Calculated properties

Q: What does HSE06 on r2SCAN+rVV10 geometries give for a CuInP2S6-type monolayer of AgSbP2Se6 (down-polarized, optimized from a polar initial structure) (remark: not checked against measurements; it has no polar well)?
A: The change in electrostatic potential from the vacuum below to the vacuum above is -0.002 V.